Computed values

When Mg₂Rh (P6̄2m, hexagonal) is calculated with LDA, the average DOS within approximately ±0.4 eV of the Fermi level is 0.346 states/eV per atom.
We ran PBEsol on a neutral Ge vacancy (site 4 of 5) in SnGe5 (P21) (24-atom cell, Sn-rich) and found that its E_f is 1.9 eV.
When the (100) surface of Ru2AlP (Cmcm) (7.7 Å film) is calculated with SOGGA (remark: doubtful), the average DOS within approximately ±0.2 eV of the Fermi level is 0.464 states/eV per atom.
When MnPd₃Pt₂ (C2, monoclinic) is calculated with PET-OMat-S (machine-learned potential) (remark: not the ground state), the v_t (polycrystal) is 1.974 km s⁻¹ and the Debye temperature from elastic wave velocities is 265.5 K.
We ran r2SCAN+rVV10 on the (110) surface of Ta2CN (Cmc21) (8.2 Å film) and found that its average DOS within approximately ±0.2 eV of the Fermi level is 0.360 states/eV per atom.
When a neutral native C interstitial (Cᵢ) in TaTi₃C₄ (Pm3̄m, cubic) (32-atom cell, from the pure elements) is calculated with PBEsol (remark: doubtful), the E_f is 3.7 eV.
When the (001) facet of La₃Pt₂Si₄ (C2/m, monoclinic) (8.3 Å film) is calculated with r2SCAN+SOC, the average DOS within approximately ±0.2 eV of the Fermi level is 0.793 states/eV per atom.
When the (010) facet of Ga₂Ti₂O₇ (P2₁/c, monoclinic) (9.8 Å film) is calculated with HSEsol, the calculated electronic band gap is 4.3 eV.